Computed values

compound & space group & case & functional & remark & result \\
\hline
scheelite-type LuVO$_4$ & - & Sr$_\text{Lu}$ center, 1 in 4 & PBEsol+U & - & total magnetic moment per cell 0.993 Bohr magnetons; largest single-site spin moment (m$_{max}$) 0.125 Bohr magnetons \\
rhombohedral CrRuFeGe & R3m & In$_\text{Ge}$ center, 1 in 8 & DFT (LDA) & doubtful & total magnetic moment per cell 0.252 Bohr magnetons; largest single-site spin moment (m$_{max}$) 1.920 Bohr magnetons \\
cubic Zr$_3$SnO$_8$ & P-43m & Ga$_\text{Sn}$ center, 1 in 4 & DFT-r2SCAN & - & total magnetic moment per cell 1 Bohr magnetons; largest single-site spin moment (m$_{max}$) 0.087 Bohr magnetons \\
orthorhombic YSc$_2$InN$_4$ & Cmmm & neutral Va$_\text{In}$ center, 32-atom cell & r²SCAN+rVV10 & - & total magnetic moment per cell 3 Bohr magnetons; largest single-site spin moment (m$_{max}$) 0.410 Bohr magnetons \\
RaSnF6 & R-3 & neutral Li interstitial, 24-atom cell & DFT-PBEsol & - & total magnetic moment per cell 0.926 Bohr magnetons; largest single-site spin moment (m$_{max}$) 0.215 Bohr magnetons \\
orthorhombic ZrCuGa & Pnma & Mn$_\text{Cu}$ center, 1 in 8 & DFT-PBEsol & doubtful & total magnetic moment per cell 1.679 Bohr magnetons \\
MgMn2Cl6 & C2/m & neutral Mg vacancy, 36-atom cell & r²SCAN+rVV10 & not the ground state & total magnetic moment per cell 38 Bohr magnetons; largest single-site spin moment (m$_{max}$) 4.554 Bohr magnetons \\
SnZnSSe & - & Br substituting for Se in a sheet, 25% Br & DFT-PBEsol & doubtful: the moment doesn't fit the electron count, so bands are partly filled on this k-mesh & total magnetic moment per cell 0.875 Bohr magnetons; largest single-site spin moment (m$_{max}$) 0.137 Bohr magnetons \\
triclinic CuHgF$_5$ & P-1 & Br$_\text{F}$ center (next to 2 Cu), 1 in 20 & LDA+U & - & total magnetic moment per cell 0.000 Bohr magnetons; largest single-site spin moment (m$_{max}$) 1.000 Bohr magnetons \\
rhombohedral RuGaF$_6$ & R-3 & neutral Va$_\text{F}$ center, 32-atom cell & DFT-r2SCAN & - & total magnetic moment per cell 5 Bohr magnetons; largest single-site spin moment (m$_{max}$) 1.461 Bohr magnetons \\
triclinic BeCd$_3$Zn$_2$Te$_6$ & P1 & Mn$_\text{Zn}$ center (site 1 of 2), 1 in 4 & DFT-PBEsol & - & total magnetic moment per cell 5 Bohr magnetons; largest single-site spin moment (m$_{max}$) 4.244 Bohr magnetons \\
zinc-blende InP & F-43m & Na$_\text{In}$ center, 1 in 16 & DFT-HSE06 & doubtful & total magnetic moment per cell 0.250 Bohr magnetons; largest single-site spin moment (m$_{max}$) 0.021 Bohr magnetons \\